When VP2S6 (R3) is calculated with SOGGA11, the net magnetic moment is 0.11 μB/atom.
We ran HSE on V2IrCo (R-3m) (remark: not the ground state) and found that its net magnetic moment is 0.52 μB/atom.